crystal, space group, functional, remark, mean electron mass [electron masses]
Mg2MnHgTe4, P3m1, r²SCAN, not the ground state, 0.15